First-principles data

We ran HSE06 ΔSCF on r²SCAN+rVV10 geometries on a surface Hf atom (bonded to 7 O; 1.8 Å below the adsorbate-free surface's top heavy atom) beside reacted tBuCOOH (split into C5H9O2 (on Hf) and H (on O)) on hydroxyl-covered monoclinic HfO<sub>2</sub>(-111) with OH densities of 2.3 nm⁻² (terminal) and 2.3 nm⁻² (bridging) (θ = 0.76 nm⁻²) (remark: its lab check passed, but had no case like this; its calibration, in a metal, may not carry over; other products may be lower; less sure for a transition metal in a compound) and found that its Hf 4f7/2 core-level binding energy (CLBE, from the surface's pre-adsorption vacuum level, aligned to one measured peak) is 21.49 eV.